formula & symmetry & functional & phonon cutoff frequency [cm⁻¹] & highest long-wavelength LO phonon frequency ω$_{LO}$ [cm⁻¹] & average phonon wavenumber [cm⁻¹] & Θ$_{D}$ from the first moment of the phonon DOS [K] & width of the widest forbidden frequency range between phonon bands [cm⁻¹] & ZPE [meV per atom] \\
\hline
SmCuO$_{2}$ & R-3m & r2SCAN & 727 & 714 & 285 & 547 & 142 & 53.0 \\